At the vdW-DF2 level, Pt4Ag2InGa in P4/mmm (+2% biaxial strain in the (001) plane) shows a density of states within about 0.4 eV of the Fermi level of 0.291 states/eV per atom.
According to r2SCAN meta-GGA, SrCaY4O8 in Amm2 (biaxially strained by +2.4% in the (001) plane) has a volume of 15.0 Å³ per atom.
According to r2SCAN meta-GGA, Au2Pd2SnBi in Cmcm has a density of states within about 0.4 eV of the Fermi level of 0.444 states/eV per atom.
According to DFT (PBEsol), Zr5MnSb3 in P63/mcm (in the ferromagnetic phase) has a net moment of 0.14 μB per atom.